DFT results

Formula & Space group & Theory & Result \\
\hline
YSc2Rh & Pnma, no. 62 & PBEsol & density 5.23 g/cm³; signed distance to the hull of all other phases (positive above) 17 meV/atom; DOS(E_F) 1.29 per eV per atom \\
In4Se & I4/m, no. 87 & r²SCAN+rVV10 & mean atomic volume 25.4 Å3/atom \\